Computed values

At the RPBE level, Ti in place of Cu at a Σ5 symmetric tilt grain boundary in FCC Cu (boundary plane (210), tilt axis [001]) (0.14 nm² of boundary per Ti atom, tensile test along the boundary normal at T = 0 K, in-plane lattice constants held fixed, 30-site bicrystal, shortest in-plane dimension 3.6 Å, boundary separation 12 Å) (remark: not checked against measurements; the boundary with Ti rearranged before its highest stress) shows an ideal tensile strength change Δσ_max/σ_max(clean GB) of -10.9 %.